DFT results

Q: What does EAM (force field) give for Pt2CuAl2 [P3m1]?
A: The lowest optical phonon frequency at Γ (imaginary shown as negative) is 53.14 cm⁻¹.

Task: estimate the HSE06 hybrid DFT result for SrCaZrTiO6 [P-42c] (+2% uniaxial strain along [001]).
Answer: computed E_gap 4.4 eV

Task: estimate the DFT (PBEsol) result for KSrNbBiO6 [F-43m].
Answer: formation energy per atom -2.2 eV per atom

Task: estimate the PBE+D3(BJ) result for Hf2P3I3 [Pm].
Answer: minimum first-shell coordination distance d_min of P 2.201 angstrom and distance from phosphorus to the furthest atom in its first coordination sphere 2.214 angstrom